Calculated properties

Cs2PbPuO6 (C2/m) by r²SCAN -> hole mass (along b) 8.7 m_e, hole mass (at 3° from c) 11 m_e, hole mass (at 3° from the normal to the bc plane) 24 m_e
potassium lithium chromium oxide (K<sub>3</sub>LiCr<sub>2</sub>O<sub>8</sub>) (P-3m1, trigonal) by r²SCAN -> hole mass (in the ab plane) 3.8 m_e, hole mass (along c) 6.5 m_e
PaOSBr (R3m, rhombohedral) by r²SCAN+rVV10 -> hole mass (in the ab plane) 1.3 m_e, hole mass (along c) 2.9 m_e
magnesium beryllium arsenide (MgBe<sub>2</sub>As<sub>2</sub>) (P-3m1, trigonal) by r²SCAN -> hole mass (in the ab plane) 0.47 m_e, hole mass (along c) 1.2 m_e
δ-Lu<sub>6</sub>UO<sub>12</sub> by r²SCAN -> hole mass (in the ab plane) 2.8 m_e, hole mass (along c) 14 m_e
strontium yttrium bismuth oxide (Sr<sub>2</sub>YBiO<sub>6</sub>) (P2<sub>1</sub>/c, monoclinic) by r²SCAN -> hole mass (along b) 5.0 m_e, hole mass (at 5° from c) 6.0 m_e, hole mass (at 5° from the normal to the bc plane) 7.1 m_e
K2PbHgI4 (C2/m) by r²SCAN+rVV10 -> hole mass (at 2° from c) 1.2 m_e, hole mass (along b) 3.6 m_e, hole mass (at 2° from the normal to the bc plane) 11 m_e
yttrium palladium oxide (Y<sub>4</sub>PdO<sub>7</sub>) (P-1, triclinic) by r²SCAN -> hole mass (along c) 0.91 m_e